[ωB97M-V//ωB97X-D3(BJ)] SiHCl3 + Si2H6 → SiH3SiHCl2 + SiH3Cl (silylation, gas phase): Eckart transmission coefficient for the highest-energy transition state at 100 °C = 1, Eckart transmission coefficient for the highest-energy transition state at 200 °C = 1, Eckart transmission coefficient for the highest-energy transition state at 300 °C = 1, Eckart transmission coefficient for the highest-energy transition state at 400 °C = 1
[DFT-r2SCAN] V_O in amorphous In-Ga-O (In:Ga = 3:1 at. ratio), simulation cell of 180 atoms, sample ID 8 (remark: a learned potential made the glass; not checked against measurements; the RPA puts such levels lower in energy; corrected for the glass's own relaxation): depth of the thermodynamic transition level ε(+2/0) below the CBM, using the most stable site for each charge = -0.68 eV
[scalar-relativistic Hartree-Fock] homonuclear pair of neutral zinc atoms in isolation, CM-frame energies, classical scattering off the repulsive wall of the lowest electronic state found (remark: not checked against measurements): transport cross-section σ_tr at E = 100 eV = 3.63 Å², transport cross-section σ_tr at E = 300 eV = 2.28 Å², transport cross-section σ_tr at E = 1000 eV = 1.22 Å², transport cross-section σ_tr at E = 3000 eV = 0.615 Å²
[DFT-HSE06] m-hafnia, (N_O + N_O) complex, charge +1, spin 1/2, on the O site with 3 Hf at a mean 2.08 Å and the O site with 3 Hf at a mean 2.08 Å, about C1 symmetry, nucleus: Hf with 5 O at 2.09 to 2.17 Å and 2 N at 2.10 to 2.19 Å, 2.1 Å from the atom with the most spin: local spin population from Voronoi analysis = 0.000 electrons, d-projected spin magnetization within the atom's PAW sphere = -0.004 electrons
[PBE0-D3(BJ)/SMD//B3LYP-D4] the aqueous cleavage of the B-N bond of B(OH)2-NHSiH3 (a cluster model of SiBN) by OH⁻, 3 further explicit waters, etchant at 1 mol/L, associative path (remark: this method missed its lab check): G(reactant complex) − G(separated reactants) at 25 °C = 1.9 kJ/mol, Gibbs free energy difference ΔG at 25 °C of transition state 1 (B-O formation accompanied by H transfer) with respect to the sum of the isolated reactants = 58.8 kJ/mol, Gibbs free energy of the first intermediate (adduct) relative to the separated reactants at 25 °C = 17.9 kJ/mol, Gibbs free energy change from the isolated reactants to the second transition state (hydrogen transfer) at 25 °C = 32.5 kJ/mol, Gibbs free energy change from the separated reactants to the second intermediate, an adduct, at 25 °C = 32.0 kJ/mol, ΔG‡ for B-N bond cleavage via TS3 measured from the separated reactants at 25 °C = 34.2 kJ/mol
[r2SCAN+rVV10] tetragonal (P42/nmc) Hf0.5Zr0.5O2 with Lu on 6.25% of the cation sites and compensating vacancies on 1.56% of the O sites, clamped to the polar phase's (001) plane at 0% biaxial strain, in its own lowest orientation, one quasi-random Hf15Zr15Lu2O63 cell (remark: not checked against measurements; the tetragonal cell is distorted, and is tetragonal only on average): ε_∞ (mean) = 4.83
[r2SCAN+rVV10//rev-vdW-DF2] MoBr3 adsorbate on a Mo/Si-terminated (110) slab of tetragonal MoSi2 (remark: the same calculation in rev-vdW-DF2 missed its lab check on binding energies): adsorption free energy in the harmonic approximation at 200 °C and 10 Pa = -3.45 eV, adsorption free energy in the harmonic approximation at 300 °C and 10 Pa = -3.16 eV, adsorption free energy in the harmonic approximation at 400 °C and 10 Pa = -2.87 eV
[DFT-r2SCAN] an O vacancy holding one H in amorphous In-Zn oxide (In:Zn = 1:5) (remark: a learned potential made the glass; not checked against measurements; leaves out levels buried in the valence band; some of its traps are shallow in r2SCAN, and may ionise in a larger cell): SD over sites of the filled KS defect level, q = -1 = 0.26 eV